Calculated properties

When tungsten(IV) oxide (P2_1/c) is calculated with r2SCAN+U, the highest magnetic moment on any atom is 0.62 μB and the magnetization is 0.00 T.
We ran r²SCAN on Co7Ti4Si4 (C2/c) and found that its highest magnetic moment on any atom is 1.18 μB, its magnetization is 0.32 T, its magnitude of the spin polarization at the Fermi level is 100 % and its E(lowest non-FM order) − E(FM) is 31 meV per magnetic atom.
When Zn2Eu3Sb4 (C2/m) is calculated with r2SCAN+rVV10, the highest magnetic moment on any atom is 6.84 μB, the magnetization is 0.97 T, the magnitude of the spin polarization at the Fermi level is 81 % and the E(lowest non-FM order) − E(FM) is 6 meV per magnetic atom.
We ran r²SCAN on Ca2LaCu4O8 (P2/c) and found that its highest magnetic moment on any atom is 0.55 μB, its magnetization is 0.00 T, its magnitude of the spin polarization at the Fermi level is 0.00 % and its E(lowest non-FM order) − E(FM) is -5 meV per magnetic atom.